Simulation summary

1. hexagonal Ga2S3 (P61), C substituting for S (site 3 of 3), 1 in 18: mBEEF (remark: doubtful: it includes the strain energy of another functional's geometry) substitution energy 4.82 eV
2. Ga4Al4As7Sb (Cm), Si substituting for Al (site 4 of 4), 1 in 8: SevenNet-l3i5 (machine-learned potential) substitution energy 1.23 eV
3. ordered Rb0.5Na0.5MgBi (P4mm, #99), lithium substitutional on magnesium, 1 in 8: PBEsol substitution energy 0.19 eV
4. Ga7P6As (R3, #146), tin substitutional on gallium (site 3 of 3), 1 in 14: PBEsol substitution energy 1.74 eV
5. TiAl3-type Pd3In (I4/mmm), Pb substituting for Pd (site 2 of 2), 1 in 24: PET-OMat-S (machine-learned potential) substitution energy 1.06 eV
6. ScZr3O (R-3m, #166), hafnium substitutional on zirconium, 1 in 21: PET-MAD-S 1.6 (machine-learned potential) substitution energy 0.18 eV
7. ordered Sn0.125Ge0.125Si0.75 (Amm2, #38), indium substitutional on germanium, 1 in 4: r2SCAN (remark: doubtful) substitution energy 0.72 eV
8. wolframite-type ScTaO4 (P2/c, #13), hydrogen substitutional on oxygen (next to 2 Sc and 1 Ta), 1 in 16: HSE06 substitution energy 5.75 eV